Relaxed structures from a DFT study of interstitial O near the interface of Al2O3 on cation-terminated In0.5Ga0.5As(001)

They can include metastable forms and reference structures, such as a clean host or a free molecule. Learned potentials proposed many of the starting structures, and made any amorphous part.

A periodic cell (Al58As48Ga28H2In28O99, charge -2), relaxed in r2SCAN:
263
Lattice="11.849 0 0 0 11.7451 0 0.4268 0.5867 31.418" pbc="T T T"
In 0.476 0.151 0.036
O 7.79 10.52 0.177
In 11.33 6.562 0.327
Ga 2.692 3.526 0.402
O 8.346 1.827 0.483
In 5.953 11.58 0.469
Ga 2.809 9.078 0.877
Ga 8.883 9.214 0.956
As 4.125 5.154 1.627
As 10.149 4.699 1.727
As 1.638 1.723 1.826
As 7.352 7.495 1.765
As 7.28 1.585 1.876
As 1.345 7.517 1.922
As 10.427 10.868 1.861
As 4.264 10.528 2.095
In 5.769 3.565 2.887
In 11.806 3.21 3.14
Ga 8.741 6.172 3.244
Ga 8.867 0.294 3.336
In 11.787 9.24 3.329
Ga 2.926 0.396 3.414
Ga 2.78 6.081 3.364
In 5.938 8.943 3.371
As 10.198 1.839 4.742
As 4.418 1.919 4.651
As 7.423 4.669 4.692
As 10.203 7.633 4.71
As 1.464 4.611 4.813
As 4.184 7.617 4.798
As 7.503 10.536 4.782
As 1.604 10.596 4.835
In 5.914 0.36 6.142
In 11.805 0.351 6.188
Ga 2.968 3.22 6.178
Ga 8.821 3.261 6.18
In 5.873 6.167 6.169
In 11.789 6.192 6.203
Ga 8.867 9.078 6.204
Ga 2.952 9.13 6.271
As 1.603 1.773 7.676
As 7.513 1.77 7.686
As 4.309 4.693 7.675
As 10.196 4.715 7.675
As 1.572 7.638 7.694
As 7.49 7.626 7.674
As 4.342 10.628 7.674
As 10.237 10.575 7.659
Ga 2.965 0.313 9.127
Ga 8.896 0.298 9.115
In 5.929 3.256 9.131
In 11.842 3.256 9.103
Ga 2.962 6.17 9.108
Ga 8.866 6.179 9.127
In 5.924 9.135 9.118
In 11.828 9.121 9.129
As 4.339 1.779 10.602
As 10.279 1.756 10.598
As 1.591 4.734 10.588
As 7.537 4.722 10.619
As 4.35 7.614 10.585
As 10.261 7.62 10.608
As 1.592 10.584 10.59
As 7.549 10.569 10.602
In 5.995 0.348 12.04
Ga 2.97 3.27 12.008
Ga 8.94 3.264 12.031
Ga 2.95 9.075 11.983
Ga 8.902 9.08 12.048
In 11.874 0.3 12.088
In 5.976 6.202 12.096
In 11.878 6.186 12.098
As 4.352 10.537 13.369
As 7.593 1.842 13.513
As 1.611 1.854 13.501
As 4.36 4.692 13.504
As 10.267 10.519 13.521
As 10.32 4.672 13.572
As 7.611 7.62 13.604
As 1.624 7.676 13.57
Ga 3.04 0.31 14.747
Ga 8.966 0.338 14.906
Ga 3.018 6.158 14.944
In 5.958 9.186 14.899
In 5.934 3.235 15.006
In 11.911 3.26 15.118
Ga 8.986 6.098 15.077
In 11.775 9.029 15.072
As 1.588 10.733 16.211
As 4.494 1.487 16.324
As 7.455 10.789 16.318
As 4.486 7.597 16.377
As 10.365 1.617 16.51
As 7.616 4.569 16.534
As 1.763 4.737 16.505
As 10.372 7.457 16.692
Ga 2.901 9.093 17.392
Ga 8.771 9.142 17.495
Ga 3.093 2.937 17.619
In 6.408 6.489 17.786
In 0.433 0.519 18.023
Ga 8.884 2.869 18
O 1.549 8.025 18.149
In 6.114 0.426 18.27
In 0.499 6.218 18.315
O 7.391 8.195 18.388
O 1.655 2.142 18.579
O 7.897 1.514 18.915
O 4.38 3.345 18.927
H 9.645 3.772 19.009
O 2.848 10.048 19.08
O 8.792 10.185 19.124
O 3.435 6.037 19.501
O 4.373 0.716 19.58
Al 1.404 9.005 19.588
O 5.766 10.263 19.681
O 0.795 4.644 19.765
Al 4.64 4.848 19.775
O 6.127 5.844 19.779
Al 7.263 9.324 19.763
O 11.552 9.349 19.832
O 11.724 11.773 19.959
Al 1.211 2.973 20.067
Al 10.25 10.66 20.125
Al 4.088 10.802 20.133
O 11.856 6.973 20.468
Al 4.435 2.256 20.563
Al 8.082 1.478 20.733
O 11.522 2.516 20.793
O 6.34 2.207 20.877
O 2.333 8.328 20.935
Al 3.174 6.825 20.989
O 9.643 0.501 21.103
O 2.668 2.941 21.076
O 7.266 8.221 21.185
Al 0.537 5.528 21.251
Al 6.272 6.722 21.348
Al 11.075 8.358 21.335
O 4.824 4.027 21.358
O 9.656 9.559 21.41
O 8.637 3.101 21.485
Al 11.491 0.87 21.642
O 3.267 10.617 21.786
Al 10.366 3.299 21.933
Al 6.78 3.687 21.895
O 7.413 11.914 21.886
O 2.204 5.671 21.984
O 4.628 6.939 21.974
O 4.378 1.191 22.147
O 11.04 4.918 22.227
O 6.998 5.438 22.33
O 1.333 0.925 22.365
Al 3.148 4.085 22.427
O 9.974 7.4 22.453
Al 8.566 8.554 22.486
O 0.416 9.057 22.516
Al 2.233 9.249 22.462
Al 6.058 1.076 22.587
Al 9.053 11.475 22.787
Al 2.95 12.099 22.809
O 10.937 11.431 23.012
O 11.094 2.289 23.205
O 6.597 2.679 23.334
Al 10.362 6.049 23.491
O 1.684 3.746 23.584
O 2.963 8.102 23.621
O 4.244 4.746 23.684
O 8.616 9.957 23.66
Al 1.139 2.053 23.778
Al 3.887 6.557 23.809
O 7.681 7.673 23.807
Al 11.889 10.23 23.817
O 8.912 1.153 23.922
Al 7.349 5.977 24.02
O 1.88 10.341 24.05
O 9.028 5.15 24.166
O 2.889 1.295 24.334
O 6.247 12.183 24.34
O 11.853 6.355 24.422
Al 7.404 1.758 24.582
Al 1.281 5.103 24.722
O 5.368 6.798 24.724
Al 10.402 1.64 24.874
Al 8.247 8.917 25.087
Al 2.493 8.988 25.09
O 12.181 1.387 25.188
Al 5.128 4.64 25.237
O 6.888 4.755 25.2
O 2.728 5.94 25.241
O 11.104 9.541 25.224
O 6.426 9.518 25.364
O 9.574 7.534 25.495
Al 8.646 4.112 25.634
O 10.353 3.332 25.708
Al 11.505 7.763 25.694
Al 6.151 11.197 25.82
Al 3.79 1.449 25.866
O 4.734 3.003 25.938
Al 5.473 8.14 25.907
O 7.928 2.499 26.033
O 1.335 8.31 26.19
O 3.813 8.755 26.202
O 9.835 12.198 26.239
O 1.142 4.276 26.278
O 4.644 11.767 26.493
O 8.666 9.671 26.672
Al 10.364 10.471 26.705
Al 0.835 1.012 26.812
O 4.643 5.335 26.903
Al 2.716 5.09 27.034
Al 9.47 6.662 27.031
O 6.67 7.45 27.049
O 12.185 11.14 27.044
O 2.488 1.465 27.091
Al 11.513 3.649 27.058
O 8.859 5.035 27.132
O 11.235 6.593 27.054
O 7.024 12.019 27.163
Al 8.555 1.215 27.332
Al 2.687 8.085 27.599
Al 4.983 3.629 27.727
O 11.657 2.048 27.806
O 1.99 6.444 27.967
Al 7.675 8.825 28.036
Al 5.732 6.305 28.137
O 3.219 3.783 28.19
O 10.88 9.452 28.229
Al 5.491 12.031 28.34
O 5.004 2.038 28.428
O 9.033 2.623 28.402
O 6.444 4.551 28.406
O 4.245 7.534 28.38
O 8.931 7.477 28.424
O 6.068 9.674 28.431
Al 12.18 6.217 28.475
Al 8.229 4.182 28.596
O 11.88 4.487 28.633
Al 0.43 10.412 28.626
Al 3.185 1.913 28.733
O 2.027 9.506 28.674
O 9.294 12.032 28.822
O 3.793 11.849 29.12
Al 10.607 1.459 29.173
Al 5.251 8.501 29.471
Al 10.015 8.474 29.48
O 8.477 9.519 29.488
O 6.271 7.068 29.721
O 11.497 7.211 29.696
O 11.808 11.788 29.683
Al 3.083 10.443 29.775
Al 8.145 11.17 29.836
O 6.565 11.999 29.817
O 1.859 2.112 29.889
Al 0.805 3.533 29.966
O 8.855 4.829 30.083
O 11.105 2.674 30.485
O 4.194 9.321 30.615
H 4.16 3.408 30.869
O 1.519 4.705 31.038
O 10.364 8.757 31.234
O 2.139 10.771 31.219
Ga 9.76 3.818 31.314
In 7.075 5.831 31.362

A periodic cell (Al58As48Ga28H2In28O99, charge -2), relaxed in r2SCAN:
263
Lattice="11.849 0 0 0 11.7451 0 0.4268 0.5867 31.418" pbc="T T T"
In 0.47 0.115 0.023
In 6.616 5.424 0.004
Ga 2.729 3.257 0.269
O 7.568 10.214 0.273
In 11.326 6.43 0.35
In 6.108 11.687 0.473
Ga 2.876 9.104 0.874
Ga 8.867 9.109 0.93
As 4.401 4.708 1.554
As 10.091 4.544 1.656
As 1.663 1.638 1.844
As 7.563 1.712 1.773
As 7.511 7.277 1.847
As 1.504 7.402 1.829
As 10.491 10.709 1.826
As 4.376 10.566 2.036
In 5.909 3.241 3.134
In 11.85 3.235 3.07
Ga 9.012 0.288 3.23
Ga 3.084 6.064 3.195
Ga 8.964 5.962 3.297
In 5.995 8.902 3.256
In 0.045 9.084 3.28
Ga 2.976 0.303 3.403
As 1.683 4.584 4.64
As 7.63 10.47 4.646
As 4.436 1.753 4.749
As 10.315 1.792 4.712
As 10.301 7.55 4.716
As 7.53 4.577 4.758
As 4.334 7.558 4.755
As 1.655 10.496 4.803
In 6.036 0.201 6.126
In 0.109 6.093 6.114
In 11.882 0.281 6.161
Ga 3.029 3.188 6.17
Ga 8.929 3.16 6.198
In 5.981 6.108 6.181
Ga 3.02 9.047 6.228
Ga 8.96 9.037 6.156
As 1.662 1.725 7.649
As 10.326 4.655 7.626
As 7.582 7.599 7.649
As 10.304 10.527 7.639
As 7.587 1.678 7.669
As 4.38 4.651 7.663
As 1.653 7.568 7.665
As 4.412 10.532 7.652
Ga 8.962 0.234 9.12
Ga 3.038 0.262 9.092
In 5.997 3.186 9.102
In 11.911 3.194 9.11
Ga 3.031 6.119 9.108
Ga 8.975 6.135 9.076
In 5.992 9.065 9.123
In 11.896 9.059 9.096
As 4.394 1.734 10.582
As 10.328 1.712 10.595
As 1.647 4.693 10.582
As 7.609 4.684 10.56
As 4.403 7.567 10.589
As 10.324 7.578 10.591
As 1.647 10.545 10.555
As 7.598 10.523 10.6
In 6.041 0.308 12.039
Ga 3.023 3.231 12.001
Ga 8.982 3.234 12.017
Ga 2.995 9.046 11.975
Ga 8.953 9.036 12.039
In 11.93 0.254 12.078
In 6.041 6.143 12.075
In 11.931 6.148 12.098
As 4.383 10.514 13.368
As 1.648 1.828 13.49
As 7.622 1.825 13.503
As 4.402 4.667 13.496
As 10.304 10.49 13.508
As 10.348 4.651 13.563
As 7.642 7.592 13.59
As 1.657 7.66 13.564
Ga 3.07 0.291 14.752
Ga 8.991 0.31 14.893
Ga 3.05 6.144 14.938
In 5.984 9.157 14.901
In 5.963 3.215 15.014
In 11.934 3.235 15.112
Ga 9.012 6.085 15.075
In 11.805 9.014 15.08
As 1.605 10.733 16.216
As 4.494 1.494 16.336
As 7.455 10.793 16.306
As 4.495 7.589 16.391
As 10.374 1.598 16.498
As 7.633 4.574 16.534
As 1.76 4.749 16.494
As 10.372 7.464 16.695
Ga 2.904 9.092 17.416
Ga 8.764 9.157 17.506
Ga 3.076 2.955 17.619
In 6.427 6.492 17.805
In 0.439 0.521 18.035
Ga 8.89 2.861 17.988
O 1.528 8.05 18.157
In 6.095 0.435 18.287
In 0.494 6.239 18.322
O 7.386 8.213 18.402
O 1.629 2.173 18.575
O 7.874 1.534 18.902
O 4.349 3.392 18.922
H 9.671 3.755 18.986
O 2.827 10.067 19.087
O 8.767 10.22 19.117
O 3.391 6.087 19.504
O 4.338 0.75 19.577
Al 1.364 9.034 19.598
O 5.742 10.301 19.665
O 0.75 4.679 19.765
Al 4.594 4.895 19.779
O 6.093 5.879 19.791
Al 7.244 9.357 19.773
O 11.509 9.381 19.822
O 11.706 11.803 19.965
Al 1.174 3.007 20.064
Al 10.219 10.699 20.131
Al 4.056 10.838 20.144
O 11.813 7.011 20.466
Al 4.4 2.298 20.559
Al 8.049 1.524 20.726
O 11.48 2.553 20.779
O 6.303 2.258 20.854
Al 3.129 6.869 21
O 2.284 8.37 20.953
O 9.614 0.54 21.09
O 2.63 2.985 21.07
O 7.224 8.266 21.198
Al 0.486 5.567 21.257
Al 11.03 8.395 21.343
O 4.78 4.073 21.356
Al 6.231 6.766 21.366
O 9.612 9.597 21.408
O 8.595 3.158 21.457
Al 11.46 0.908 21.647
O 3.224 10.654 21.794
O 7.368 11.951 21.849
Al 10.323 3.342 21.917
Al 6.733 3.745 21.884
O 2.155 5.709 21.976
O 4.584 6.979 21.976
O 4.339 1.229 22.133
O 10.983 4.963 22.231
O 1.297 0.976 22.359
Al 3.097 4.133 22.43
O 6.954 5.488 22.356
O 9.932 7.443 22.468
Al 8.527 8.607 22.51
O 0.361 9.112 22.513
Al 2.174 9.292 22.486
Al 6.02 1.116 22.567
Al 9.014 11.535 22.787
Al 2.91 12.144 22.8
O 10.899 11.485 23.024
O 11.08 2.354 23.19
O 6.516 2.738 23.313
Al 10.304 6.087 23.511
O 1.638 3.802 23.586
O 2.916 8.136 23.633
O 4.2 4.786 23.685
O 8.576 10.021 23.67
O 8.866 1.296 23.799
Al 1.113 2.104 23.784
Al 3.845 6.597 23.835
O 7.663 7.732 23.831
Al 11.81 10.252 23.854
Al 7.27 6.046 24.063
O 1.818 10.361 24.075
O 8.966 5.219 24.223
O 6.243 0.479 24.304
O 2.836 1.339 24.321
Al 7.373 1.826 24.532
O 11.774 6.401 24.462
Al 1.204 5.152 24.735
O 5.36 6.851 24.698
Al 10.361 1.722 24.813
Al 2.44 9.007 25.114
Al 8.243 8.978 25.125
O 12.144 1.504 25.212
Al 5.079 4.614 25.224
O 6.829 4.799 25.237
O 2.664 5.977 25.233
O 11.027 9.562 25.245
O 6.405 9.559 25.383
O 9.472 7.577 25.604
O 10.292 3.398 25.747
Al 8.589 4.174 25.695
Al 11.409 7.843 25.775
Al 6.096 11.246 25.783
Al 3.72 1.44 25.863
O 4.662 3.001 25.93
Al 5.47 8.169 25.908
O 9.752 0.524 26.031
O 7.871 2.548 25.994
O 1.291 8.34 26.235
O 3.785 8.728 26.208
O 1.086 4.301 26.29
O 4.564 11.75 26.417
O 8.613 9.735 26.721
Al 0.755 1.059 26.83
O 4.562 5.344 26.865
Al 10.212 10.666 26.893
Al 2.66 5.093 27.017
O 12.088 11.193 27.048
O 2.431 1.446 27.114
Al 11.467 3.646 27.092
O 11.151 6.598 27.092
Al 9.376 6.684 27.125
O 6.62 7.467 27.092
O 6.96 12.065 27.124
Al 8.528 1.239 27.23
O 8.753 5.046 27.269
Al 2.678 8.081 27.599
Al 4.893 3.635 27.704
O 11.561 2.046 27.867
O 1.969 6.449 27.967
Al 5.655 6.315 28.115
Al 7.721 8.963 28.128
O 3.155 3.779 28.185
O 10.935 9.367 28.204
O 4.978 2.051 28.411
O 8.788 2.576 28.426
O 6.291 4.581 28.424
O 4.232 7.533 28.42
O 9.461 11.822 28.37
Al 5.572 12.076 28.403
Al 12.157 6.217 28.462
O 8.872 7.512 28.546
O 6.104 9.686 28.531
Al 0.46 10.362 28.562
Al 3.164 1.889 28.735
Al 8.013 4.116 28.663
O 11.851 4.494 28.659
O 2.067 9.522 28.659
O 3.853 11.849 29.145
Al 10.575 1.26 29.273
Al 5.258 8.499 29.493
Al 10.065 8.496 29.507
O 8.632 9.671 29.52
O 11.507 7.173 29.725
O 11.853 11.68 29.692
O 6.219 7.014 29.791
Al 3.11 10.448 29.776
O 6.715 12.099 29.811
O 1.839 2.096 29.905
Al 8.392 11.379 29.943
Al 0.756 3.527 29.988
O 8.29 4.42 30.421
O 11.125 2.675 30.537
O 9.316 1.075 30.607
O 4.205 9.312 30.625
H 4.229 3.181 30.756
O 1.612 4.635 31.044
Ga 9.305 2.888 31.161
O 2.194 10.781 31.24
O 10.402 8.678 31.274

A periodic cell (Al58As48Ga28H2In28O99, charge -1, net moment 1 μB), relaxed in r2SCAN:
263
Lattice="11.849 0 0 0 11.7451 0 0.4268 0.5867 31.418" pbc="T T T"
In 0.487 0.116 0.009
Ga 2.721 3.251 0.248
In 11.337 6.422 0.338
O 7.569 10.218 0.277
In 6.099 11.687 0.452
Ga 2.886 9.1 0.872
Ga 8.869 9.106 0.914
As 4.402 4.69 1.554
As 10.11 4.546 1.678
As 7.579 1.714 1.762
As 7.516 7.27 1.839
As 1.514 7.394 1.833
As 10.499 10.7 1.833
As 1.67 1.632 1.85
As 4.388 10.558 2.044
In 5.917 3.229 3.133
In 11.854 3.209 3.091
Ga 9.016 0.284 3.228
Ga 3.095 6.051 3.193
Ga 8.972 5.965 3.303
In 6.01 8.89 3.259
In 0.063 9.073 3.286
Ga 2.987 0.294 3.407
As 1.682 4.584 4.64
As 7.627 10.474 4.645
As 10.309 1.784 4.722
As 10.3 7.554 4.722
As 4.434 1.754 4.751
As 7.529 4.581 4.753
As 4.333 7.554 4.753
As 1.659 10.498 4.808
In 6.036 0.199 6.131
In 0.114 6.087 6.121
In 11.882 0.278 6.17
Ga 3.029 3.181 6.177
Ga 8.927 3.162 6.2
In 5.984 6.104 6.187
Ga 3.024 9.042 6.229
Ga 8.961 9.043 6.161
As 10.316 4.661 7.624
As 7.575 7.609 7.645
As 4.405 10.535 7.65
As 10.299 10.531 7.643
As 1.655 1.732 7.65
As 7.578 1.688 7.665
As 4.37 4.655 7.66
As 1.645 7.576 7.664
Ga 8.956 0.241 9.119
Ga 3.032 0.265 9.093
In 5.994 3.19 9.109
In 11.908 3.2 9.114
Ga 3.026 6.123 9.109
Ga 8.97 6.141 9.077
In 5.988 9.069 9.128
In 11.891 9.063 9.104
As 4.383 1.74 10.578
As 10.318 1.721 10.59
As 1.638 4.705 10.579
As 7.599 4.697 10.556
As 4.393 7.574 10.584
As 10.316 7.584 10.589
As 7.59 10.536 10.596
As 1.639 10.555 10.553
In 6.035 0.318 12.043
Ga 3.016 3.239 12.001
Ga 8.974 3.243 12.017
Ga 8.946 9.045 12.039
Ga 2.987 9.053 11.974
In 11.923 0.264 12.08
In 6.034 6.152 12.079
In 11.923 6.156 12.103
As 4.375 10.522 13.363
As 1.639 1.84 13.487
As 7.614 1.837 13.5
As 4.394 4.674 13.492
As 10.297 10.499 13.503
As 10.339 4.658 13.559
As 7.633 7.604 13.585
As 1.649 7.671 13.56
Ga 3.064 0.301 14.75
Ga 8.985 0.318 14.892
Ga 3.043 6.152 14.938
In 5.978 9.169 14.904
In 5.956 3.224 15.019
In 11.927 3.245 15.118
Ga 9.006 6.095 15.075
In 11.799 9.024 15.084
As 1.602 10.741 16.212
As 4.49 1.497 16.332
As 7.452 10.802 16.305
As 4.49 7.595 16.386
As 10.37 1.602 16.495
As 7.629 4.582 16.531
As 1.757 4.756 16.492
As 10.369 7.47 16.691
Ga 2.901 9.099 17.415
Ga 8.761 9.163 17.505
Ga 3.075 2.958 17.619
In 6.422 6.498 17.805
In 0.436 0.524 18.037
Ga 8.886 2.862 17.99
O 1.522 8.058 18.151
In 6.093 0.438 18.295
In 0.498 6.243 18.328
O 7.381 8.221 18.396
O 1.625 2.177 18.569
O 7.874 1.534 18.902
O 4.349 3.394 18.918
H 9.667 3.761 18.983
O 2.826 10.071 19.085
O 8.766 10.223 19.114
O 3.388 6.088 19.5
O 4.335 0.753 19.573
Al 1.363 9.038 19.597
O 5.742 10.308 19.663
O 0.749 4.678 19.763
Al 4.591 4.897 19.777
O 6.09 5.882 19.787
Al 7.243 9.359 19.773
O 11.507 9.382 19.821
O 11.705 11.804 19.964
Al 1.173 3.007 20.063
Al 10.217 10.7 20.131
Al 4.054 10.84 20.144
O 11.813 7.01 20.462
Al 4.4 2.299 20.559
Al 8.049 1.523 20.729
O 11.481 2.552 20.779
O 6.303 2.256 20.854
O 2.283 8.37 20.949
Al 3.127 6.869 20.998
O 9.614 0.539 21.092
O 2.63 2.985 21.067
O 7.223 8.266 21.196
Al 0.487 5.566 21.255
Al 11.029 8.394 21.341
O 4.78 4.073 21.353
Al 6.231 6.766 21.365
O 9.61 9.596 21.407
O 8.596 3.157 21.458
Al 11.461 0.909 21.65
O 3.224 10.652 21.794
Al 10.324 3.341 21.917
Al 6.734 3.743 21.882
O 7.367 11.951 21.854
O 2.154 5.708 21.974
O 4.583 6.977 21.975
O 4.338 1.229 22.131
O 10.986 4.962 22.231
O 1.3 0.975 22.363
Al 3.098 4.132 22.427
O 6.955 5.487 22.353
O 9.932 7.442 22.467
Al 8.527 8.606 22.508
O 0.359 9.11 22.513
Al 2.173 9.29 22.485
Al 6.019 1.117 22.569
Al 9.013 11.535 22.789
Al 2.912 12.141 22.8
O 10.898 11.486 23.028
O 11.08 2.352 23.19
O 6.516 2.738 23.314
Al 10.307 6.086 23.509
O 1.643 3.798 23.587
O 2.914 8.131 23.631
O 4.201 4.784 23.684
O 8.577 10.019 23.671
O 8.863 1.294 23.805
Al 1.117 2.102 23.784
Al 3.847 6.595 23.829
O 7.662 7.73 23.831
Al 11.81 10.25 23.854
Al 7.275 6.042 24.058
O 1.817 10.356 24.077
O 8.971 5.216 24.222
O 6.234 0.483 24.311
O 2.844 1.327 24.329
Al 7.37 1.829 24.537
O 11.776 6.4 24.461
Al 1.207 5.15 24.733
O 5.358 6.845 24.7
Al 10.364 1.718 24.809
Al 2.439 9 25.111
Al 8.244 8.975 25.123
O 12.148 1.507 25.213
Al 5.082 4.618 25.221
O 6.833 4.797 25.236
O 2.666 5.974 25.235
O 11.027 9.565 25.251
O 6.406 9.559 25.384
O 9.474 7.575 25.6
O 10.293 3.392 25.749
Al 8.592 4.173 25.691
Al 11.411 7.838 25.771
Al 6.107 11.245 25.787
Al 3.729 1.438 25.868
O 4.665 3.002 25.933
Al 5.471 8.167 25.903
O 9.762 0.522 26.033
O 7.874 2.548 26.001
O 1.292 8.337 26.237
O 3.786 8.728 26.207
O 1.089 4.299 26.29
O 4.588 11.761 26.457
O 8.616 9.729 26.722
Al 0.763 1.054 26.826
O 4.564 5.343 26.868
Al 10.22 10.656 26.877
Al 2.662 5.091 27.014
O 12.095 11.19 27.048
O 2.438 1.443 27.118
Al 11.472 3.639 27.087
O 11.15 6.596 27.09
Al 9.376 6.682 27.12
O 6.62 7.468 27.094
O 6.977 12.06 27.126
Al 8.537 1.239 27.229
O 8.753 5.043 27.267
Al 2.68 8.077 27.595
Al 4.894 3.637 27.704
O 11.572 2.041 27.872
O 1.971 6.445 27.969
Al 5.653 6.314 28.112
Al 7.721 8.957 28.124
O 3.155 3.779 28.191
O 10.939 9.362 28.205
O 4.981 2.056 28.418
O 8.788 2.572 28.443
O 6.291 4.583 28.431
O 4.232 7.532 28.423
O 9.467 11.815 28.369
Al 5.565 12.079 28.381
Al 12.158 6.213 28.453
O 8.873 7.507 28.545
O 6.109 9.684 28.534
Al 0.467 10.352 28.555
Al 3.168 1.891 28.736
Al 8.012 4.117 28.655
O 11.847 4.491 28.656
O 2.073 9.518 28.663
O 3.852 11.855 29.156
Al 10.59 1.241 29.266
Al 5.26 8.499 29.49
Al 10.068 8.489 29.502
O 8.632 9.662 29.529
O 11.506 7.162 29.723
O 11.865 11.67 29.694
O 6.22 7.013 29.793
Al 3.114 10.448 29.776
O 6.715 12.095 29.802
O 1.848 2.101 29.918
Al 8.393 11.374 29.925
Al 0.751 3.526 29.979
O 8.294 4.418 30.419
O 11.127 2.664 30.536
O 9.329 1.052 30.609
O 4.211 9.312 30.629
H 4.235 3.181 30.753
Ga 9.297 2.869 31.114
O 1.6 4.633 31.05
O 2.202 10.778 31.248
O 10.411 8.672 31.275
In 7.037 5.999 31.409
